DFT results

Within r2SCAN meta-GGA, the Hf-Ag-Au-Zn compound Hf₃AgAu₂Zn₆ (space group Immm, no. 71) is found to have a bulk modulus of 129 GPa.
the Ti-Ir-Ru-Sn compound TiIrRuSn (space group I4̄m2, no. 119) was studied in SevenNet-0 (machine-learned potential) (remark: doubtful: it relaxed to a cell whose proportions differ from the given one's by over 8%), where its bulk modulus equals 203 GPa.